Calculations on the elementary step Mo(CH2CHCHCH2)3* + O* ⟶ Mo(CH2CHCHCH2)2* + CH2CHCH(CH2)O* on O-precovered Mo(110) at 9.1 O per nm² (cell cross-section 1.75 nm^2) with RPBE//rev-vdW-DF2 (remark: the barrier may be too high, as the path starts above the reactants' lowest state; the layer rearranges into a higher form than its reference, and a lower one may exist; only an estimate, as no saddle converged) yield a barrier height from the separately adsorbed reactants of 3.26 eV. Calculations on a loss peak (mostly the Ge-H stretch of GeH bonded to Ge and two Si) in the infrared difference spectrum (after less before, reacting groups only, field normal to the surface, 20 cm-1 line width) of the step Br* + H* → HBr(g) (at the two atoms of one dimer (Ge-Br and Ge-H)) on (2×1) Si(001) with H termination everywhere else (supercell cross-section 2.4 nm²) with r2SCAN+rVV10 (remark: not checked against measurements; the product may have lower forms) yield an IR intensity loss per cell (equivalent single line of the same peak height) of 19 km/mol. With HSE06-D3(BJ) on r2SCAN+rVV10 geometries, we obtain for one Se atom on free-standing monolayer H-phase MoS2 with a single S → O substitution in the upper S layer (permeation TS) (remark: bonds of the sheet break open; new bonds form within the sheet) a calculated occupied–unoccupied gap at the Brillouin-zone centre (81-atom periodic sheet) of 0.94 eV. Calculations on an O vacancy near the interface of HfO2/SiO2 on the Si(110) substrate (in amorphous SiO2, 1.9 Å from interface 1 with the upper Si(110) face, site coordinated by 2 Si) with TASK (remark: one site in one model; one charge is only metastable; a nearby site is lower; a lower state of another sort isn't counted; the same calculation in HSE06 missed its lab check) yield a defect level (+1/0) above E_V of silicon of -1.35 eV. Calculations on a Ca-for-Al substitution in RhAl (rhodium aluminide) (Pm-3m) (element-rich limits at μ_i = μ_i(pure element) or where a vacancy formation energy reaches zero, other compounds neglected) with r²SCAN (remark: not checked against measurements) yield a defect formation energy of dissolved Ca, Rh-rich chemical potentials, bulk Ca reference of 0.03 eV and a defect formation energy of dissolved Ca, Al-rich chemical potentials, bulk Ca reference of 1.81 eV. With HSE06, we obtain for a La-for-Zr substitution complexed with a La-for-Zr substitution in ZrSiO4 (zirconium orthosilicate) (I4_1/amd) (charge -1, spin 1/2, about Cs symmetry, nucleus: Zr with 8 O at 2.08 to 2.32 Å, 4.53 Å from the atom with the most spin) (remark: the isotropic part is numerically unsure by about 3 MHz; the isotropic part lacks core polarization) an A(⁹¹Zr) principal value (smallest in magnitude) of 0.02 MHz, an intermediate-magnitude principal value of the ⁹¹Zr hyperfine tensor of 0.96 MHz and a ⁹¹Zr principal hyperfine coupling constant of largest magnitude of -7.84 MHz. Calculations on a surface O atom (bonded to Ta, and to Zr of the adsorbate; 1.0 Å below the adsorbate-free surface's top heavy atom) beside the adsorbed product of the step O-Zr(C5H5)(NMe2)2* + H2O → O-Zr(C5H5)(NMe2)(OH)* + HNMe2 (earlier: ZrCp(NMe2)3 binds at O-H and loses NMe2 as HNMe2) on a-Ta2O5 (4.7 OH/nm²) (at a coverage of 0.79/nm²) with PBEsol ΔSCF on r2SCAN+rVV10 geometries (remark: its lab check passed, but had no case like this; one small patch, and a learned potential made the glass; the surface is metastable, as it has a lower form; the product may have lower forms) yield an E_B(O 1s) (adsorbate-free surface E_vac = 0, calibrated to one experimental line) of 534.76 eV and an O 1s relative binding energy (substrate line set to zero) of -0.58 eV. With r2SCAN+rVV10//rev-vdW-DF2, we obtain for the surface reaction Ru(CH3)F4* + H* ⟶ RuF4* + CH4* on the Al/Ru-terminated RuAl(110) slab (remark: this method puts whole depositions too far uphill; the energy of spin polarization is rev-vdW-DF2's; the slab's lower magnetic state isn't used) a reaction energy with each species adsorbed separately of -0.09 eV. Calculations on an Ir-for-Zr substitution in monoclinic zirconium oxide (P2_1/c) (spin state with total moment 0 μB for defect charge -1 and 1 μB for defect charge -2) with HSE06 (remark: one charge is never the lowest (negative U)) yield a generalized coordinate change ΔQ, charge states -1/-2 of 15.72 amu^½ Å and a largest atomic displacement between the -1 and -2 charge states of 1.06 angstrom. With PBE0-D4//rev-vdW-DF2, we obtain for solid CaMg(hmds)4 (molecular solid, space group P-1, 2 f.u. per primitive cell, ordered approximation to the disordered crystal) (remark: the same calculation in rev-vdW-DF2 missed its lab check on differences between like compounds) an E_sub (no ZPE or thermal corrections) of 147.5 kJ mol⁻¹, an enthalpy of sublimation at 298 K, estimated as the static sublimation energy minus 2RT of 142.6 kJ mol⁻¹ and a change in D4 dispersion energy on sublimation (static, gas minus crystal) of 175.7 kJ mol⁻¹. With PBEsol, we obtain for ZrO2:(Y,Cl) in the polar Pca2₁ phase, 3.12% cation-site Y and 1.56% anion-site Cl (zero stress, one Zr31YO63Cl special quasirandom structure (SQS)) (remark: not checked against measurements) a bulk modulus (Voigt–Reuss–Hill average) of 198 GPa and a shear modulus (Voigt–Reuss–Hill average) of 100 GPa. With r2SCAN+rVV10 + harmonic transition-state theory on rescaled rev-vdW-DF2 geometries and vibrations, we obtain for inward diffusion of F at hexagonal MoSi2(10-11) terminated by Si (weakest-bound of 7 F adatoms per supercell (9.8 atoms/nm²), from its preferred subsurface site in the top 2.15 Å to its preferred site 2.15 to 4.3 Å below the surface, others still adsorbed) (remark: not checked against measurements; a whole plane shifted sideways, so it may depend on the slab's size) a log₁₀ k (T = 200 °C, k in s⁻¹) of 0.7, a log₁₀ k (T = 300 °C, k in s⁻¹) of 2.8 and a log₁₀ k (T = 400 °C, k in s⁻¹) of 4.3.